First-principles data

formula & symmetry & case & functional & magnetic moment [μB/atom] \\
\hline
HfV & P-6m2 & - & DFT (r2SCAN) & 0.73 \\
MnCu$_{7}$As$_{4}$ & Amm2, no. 38 & fixed MnCu$_{7}$Sb$_{4}$ cell & DFT-PBEsol & 0.28 \\
MnCo & Pm-3m, no. 221 & +1.5% equibiaxial strain in (111) & DFT (LDA) & 1.97 \\
Cs$_{2}$NiAuF$_{6}$ & Fm-3m, no. 225 & - & DFT-PBEsol & 0.10 \\
Cr$_{3}$CP & Cmcm, no. 63 & - & DFT-PBE & 0.00 \\
BrI$_{5}$K$_{2}$Os & I4mm & - & hybrid DFT (HSE06) & 0.22 \\
CrTaN$_{2}$ & P4/mmm, no. 123 & FM & DFT-PBEsol & 0.63 \\
Co$_{2}$Pd & P-3m1, no. 164 & -2% equibiaxial strain in (0001) & DFT-PBE & 1.22 \\
GdPtHgMg & F-43m, no. 216 & - & DFT-PBE & 1.78 \\
Mn2HfSnO6 & R3 & - & DFT (r2SCAN) & 0.00 \\
NiGaAs & F-43m, no. 216 & fixed NiSiAs cell & DFT (LDA) & 0.00 \\
Fe$_{2}$Co$_{6}$NiSi$_{3}$ & I4/mmm, no. 139 & - & DFT-PBE & 1.02 \\